Q: What does r2SCAN give for trigonal As1 Ga2 P1 in No. 156?
A: The V/N is 21.4 Å^3/atom.